| Formula | Symmetry | Case | Method | Remark | Result |
|---|---|---|---|---|---|
| BaCo₂N₂ | I4/mcm | - | DFT (PBEsol) | - | formation energy from the elements -0.5 eV atom⁻¹ |
| SrScP | P4/nmm | - | r2SCAN meta-GGA | - | a-axis length 4.194 angstrom; lattice parameter c 9.770 angstrom; ρ_calc 3.161 g cm⁻³; average nearest-neighbour interatomic distance 2.872 angstrom; shortest interatomic distance 2.673 angstrom |
| Pb₆S₂Se₃Te | P3̄m1 | Pb-site In (InPb) (site 1 of 3), on 1 of 24 sublattice sites | HSE06 hybrid DFT | - | computed E_LUMO − E_HOMO 0.000 eV |
| HfZr₃TiN₅ | I4mm | N-site F (FN) (next to 4 Hf and 2 Zr), on 1 of 25 sublattice sites | r2SCAN meta-GGA | - | D(E) averaged from about 0.4 eV below to about 0.4 eV above E_F 0.369 states/eV per atom |
| Ga3AlP2Sb2 | R3m | - | SevenNet-0 (machine-learned potential) | - | formation energy from the elements -0.2 eV atom⁻¹ |
| Co₈NiAg | P3m1 | - | PET-OMat-S (machine-learned potential) | - | formation energy from the elements 0.1 eV atom⁻¹ |
| NbS | P-3m1 | F substituting for S, 1 in 18 | HSE06 hybrid DFT | - | D(E) averaged from about 0.4 eV below to about 0.4 eV above E_F 0.469 states/eV per atom |
| CaRh₃Ga₂ | P6/mmm | neutral Rh vacancy defect (VRh), vs. pure elements, 36 atoms/cell | r2SCAN+D3(BJ)-ATM | - | E_form 1.4 eV |
| Pd₄Cd₃Ag₂ | Immm | - | MACE-MPA-0 (machine-learned potential) | - | Hill shear modulus 32.42 GPa; Young's modulus E in the Hill approximation 87.69 GPa; maximum phonon frequency at Γ (simulation cell) 149.4 1/cm; ΔE_mix vs. I4/mmm Pd₄Ag₅ and I4/mmm Pd₄Cd₅ -41.14 meV atom⁻¹; VRH Poisson's ratio 0.352; longitudinal acoustic velocity (polycrystalline average) 3.705 km/s |
| CdHg₂Zn₂Te₅ | R3m | (010) slab, film thickness 6.7 Å | r2SCAN+SOC | doubtful: it includes the strain energy of another functional's geometry | surface energy γ 0.2 J/m2 |
| HfZrBi | I4mm | (110) slab, film thickness 7.9 Å | r2SCAN meta-GGA | - | computed E_gap 0.0 eV |
| W₃MoS₅Te₃ | P3m1 | Te-site Se (SeTe) (site 1 of 3), on 1 of 9 sublattice sites | vdW-DF3-opt2 | doubtful: it includes the strain energy of another functional's geometry | substitution energy -1.0 eV |
| LuWO4Cl | P-1 | Te substituting for Cl, 1 in 4 | r2SCAN meta-GGA | - | total magnetization of the cell 0.999 Bohr magnetons; maximum atom-resolved spin moment 0.473 Bohr magnetons |
| Ba2RaAl3Si3H3 | R3 | - | DFT (PBEsol) | - | cell volume per atom 21 Å³ per atom |
| V₃Rh₅ | Amm2 | neutral vanadium vacancy defect (Va_V) (site 1 of 3), 32-atom supercell | r2SCAN meta-GGA | - | mean outward relaxation of the nearest neighbours around the defect -0.022 angstrom; maximum host-atom displacement Δr_max 0.116 angstrom |
| fergusonite terbium niobate | - | - | HSE06 hybrid DFT | - | total magnetic moment per atom 1.0 μB/atom |
| HfNb₂AlC₂ | P6₃/mmc | - | DFT (PBEsol) | - | elastic tensor component C33 329.6 GPa; elastic tensor component C44 159.6 GPa; VRH Poisson's ratio 0.220 |
| TiCoAl | I4mm | Ti-site Nb (NbTi), on 1 of 9 sublattice sites | DFT (PBEsol) | - | D(E) averaged from about 0.4 eV below to about 0.4 eV above E_F 0.928 states/eV per atom |
| In₄GeS₃ | Pmmn | (100) slab, film thickness 8.3 Å | r2SCAN+SOC | - | D(E) averaged from about 0.2 eV below to about 0.2 eV above E_F 0.384 states/eV per atom |
| Ta2AuAl | P4mm | (110) surface, 6.0 Å film | WC | - | electron work function 4.2 eV |
| LaAuCuGa₂ | P4/nmm | (110) slab, film thickness 8.7 Å | r2SCAN+rVV10 | doubtful | D(E) averaged from about 0.2 eV below to about 0.2 eV above E_F 0.458 states/eV per atom |
| HfZrTi₂S₈ | P2/m | - | rev-vdW-DF2 | - | cell volume per atom 20 Å³ per atom |
| Mg₃MnO₄ | Cmmm | neutral Mg vacancy defect (VMg) (site 2 of 2), vs. pure elements, 32 atoms/cell | DFT (PBEsol) | - | E_form 3.1 eV |
| RuPt₅ | P4/mmm | (110) slab, film thickness 5.8 Å | r2SCAN meta-GGA | - | electron work function 5.5 eV |